Simulation summary

cubic boron monophosphide, Alᵢ center, charge +3, no free-carrier scattering, 1e20 defects/cm³ by r²SCAN + T-matrix and Boltzmann transport (remark: this method missed its lab check on dopants that give free carriers) → mean phonon-defect scattering rate from the force-constant change alone (1.5 THz) 0.017 ns⁻¹, mean phonon-defect scattering rate from the force-constant change alone (2 THz) 0.054 ns⁻¹, mean phonon-defect scattering rate from the force-constant change alone (3 THz) 0.29 ns⁻¹, mean phonon-defect scattering rate from the force-constant change alone (4 THz) 1.1 ns⁻¹, mean phonon-defect scattering rate from the force-constant change alone (6 THz) 8.9 ns⁻¹, mean phonon-defect scattering rate from the force-constant change alone (8 THz) 59 ns⁻¹